Computed values

PBEsol on rescaled r2SCAN geometries predicts that the V_C–B complex in V₂AlC (#194) (remark: not checked against measurements) has a log₁₀ cv for 50% B trapping at 100 °C (cv in vacancies per host atom) of -48.7, a log₁₀ cv for 50% B trapping at 400 °C (cv in vacancies per host atom) of -26.8 and a log₁₀ cv for 50% B trapping at 800 °C (cv in vacancies per host atom) of -16.7.